{"compound": "TbFeAl2", "space_group": "Cmcm", "method": "r2SCAN", "formation enthalpy [eV atom⁻¹]": -0.33}
{"compound": "KLa2AgTe4", "space_group": "P21/c", "method": "r2SCAN", "formation enthalpy [eV atom⁻¹]": -1.48}
{"compound": "K4SnSe4", "space_group": "P-42_1c, #114", "method": "r2SCAN+rVV10", "formation enthalpy [eV atom⁻¹]": -1.18}
{"compound": "LiMgN", "space_group": "Pnma", "method": "r2SCAN", "formation enthalpy [eV atom⁻¹]": -0.78}
{"compound": "C53O", "space_group": "F-43m", "method": "HSE06", "formation enthalpy [eV atom⁻¹]": 0.19}
{"compound": "HoNi5Si3", "space_group": "Pnma", "method": "r2SCAN", "formation enthalpy [eV atom⁻¹]": -0.72}
{"compound": "RaCd18Zn17Se36", "space_group": "P-4m2, #115", "method": "HSEsol", "formation enthalpy [eV atom⁻¹]": -0.80}
{"compound": "Ge7SbO15F", "space_group": "P1, #1", "method": "HSE06", "formation enthalpy [eV atom⁻¹]": -1.66}
{"compound": "VWGaB2", "space_group": "Pmmn, #59", "method": "r2SCAN", "formation enthalpy [eV atom⁻¹]": -0.45}
{"compound": "Ba4Ag2O", "space_group": "P2_1/m, #11", "method": "r2SCAN", "formation enthalpy [eV atom⁻¹]": -0.91}
{"compound": "Ta3Cd", "space_group": "P4/nmm, #129", "method": "r2SCAN", "formation enthalpy [eV atom⁻¹]": 0.12}
{"compound": "ZnF2", "space_group": "P2_1/m, #11", "method": "HSE06", "formation enthalpy [eV atom⁻¹]": -2.43, "measured": "ZnF2 (tetragonal, P42/mnm): formation enthalpy = -764 kJ/mol, or -2.64 eV/atom"}
{"compound": "MgB4", "space_group": "C2/m", "method": "r2SCAN+rVV10", "formation enthalpy [eV atom⁻¹]": -0.16, "measured": "MgB4 (Pnma): formation enthalpy = -105.02 kJ/mol (powder, 298.15 K, equilibrium pressure)"}
{"compound": "CoRh2Zn", "space_group": "P4/mmm, #123", "method": "r2SCAN", "formation enthalpy [eV atom⁻¹]": -0.23}
{"compound": "beta-SO3", "method": "r2SCAN", "formation enthalpy [eV atom⁻¹]": -1.12, "measured": "formation enthalpy = -454.5 kJ/mol (β, 298 K)"}
{"compound": "KTaMoO6", "space_group": "Cc, #9", "method": "HSE06", "formation enthalpy [eV atom⁻¹]": -2.40}
{"compound": "Mo3Ni20B6", "space_group": "Fm-3m", "method": "r2SCAN", "formation enthalpy [eV atom⁻¹]": -0.23}
{"compound": "Zn3Ga4Al3Ge3N13", "space_group": "P2_1, #4", "method": "r2SCAN", "formation enthalpy [eV atom⁻¹]": -0.72}
{"compound": "Cu16Zn8InSn7HTe7Se24", "space_group": "Cm, #8", "method": "HSEsol", "formation enthalpy [eV atom⁻¹]": -0.44}
{"compound": "(NO2)8(PBrF5)(PF6)7", "space_group": "Cmm2, #35", "method": "HSE06+D3", "formation enthalpy [eV atom⁻¹]": -1.85}
{"compound": "Sr4GdSn11O16", "space_group": "P1", "method": "r2SCAN", "formation enthalpy [eV atom⁻¹]": -1.91}
{"compound": "BaNiC2", "space_group": "I-4m2, #119", "method": "PBEsol", "formation enthalpy [eV atom⁻¹]": 0.03}
{"compound": "HfS2", "space_group": "P6_3mc, #186", "method": "r2SCAN+D4", "formation enthalpy [eV atom⁻¹]": -1.81}
{"compound": "Mg4V5O9", "space_group": "P-31m, #162", "method": "r2SCAN", "formation enthalpy [eV atom⁻¹]": -2.55}
{"compound": "K3TaSe4", "space_group": "Pmn2_1, #31", "method": "r2SCAN+rVV10", "formation enthalpy [eV atom⁻¹]": -1.22}
{"compound": "LaTaOF6", "space_group": "P21", "method": "r2SCAN", "formation enthalpy [eV atom⁻¹]": -3.86}
{"compound": "La12CuNi5O24", "space_group": "P-1, #2", "method": "r2SCAN+U", "formation enthalpy [eV atom⁻¹]": -3.02}
{"compound": "TaW5TcO21", "space_group": "P2_1, #4", "system": "treated as non-magnetic", "method": "r2SCAN", "formation enthalpy [eV atom⁻¹]": -2.24}
{"compound": "MgBe2N2", "space_group": "P-3m1, #164", "method": "r2SCAN", "formation enthalpy [eV atom⁻¹]": -1.21}
{"compound": "MgHfTe3", "space_group": "R-3", "method": "r2SCAN+rVV10", "formation enthalpy [eV atom⁻¹]": -0.92}
{"compound": "Mg10Ni5Sc4O21", "space_group": "C2/m, #12", "method": "r2SCAN+U", "formation enthalpy [eV atom⁻¹]": -2.78}
{"compound": "Sc2Ru2In", "space_group": "P4/mbm, #127", "method": "r2SCAN", "formation enthalpy [eV atom⁻¹]": -0.41}